First-principles data

According to PET-OMAD-S (machine-learned potential), Au2Se [Pn-3m, #224] has a bulk modulus of 70 GPa.

At the PET-OMAD-S (machine-learned potential) level, HfZrTaNbSn2 [Ama2] shows a bulk modulus of 128 GPa.

At the DFT-PBEsol level, MnNi5 [P-62m, #189] shows a bulk modulus of 201 GPa.

According to PET-OMAD-S (machine-learned potential), Ag2CdGeTe4 [I-42m, #121] has a bulk modulus of 45 GPa.

According to PET-OMAD-S (machine-learned potential), Pd2YZn [P63/mmc, #194] has a bulk modulus of 107 GPa.

At the DFT-PBEsol level, BeCd3SeTe3 [P3m1, #156] shows a bulk modulus of 46 GPa.

At the MACE-MPA-0 (machine-learned potential) level, U3Si2B2 [I4/mmm] shows a bulk modulus of 85 GPa.

At the DFT-r2SCAN level, yttrium disulfide [C2/m, #12] (on the lattice of LuS2) shows a bulk modulus of 96 GPa.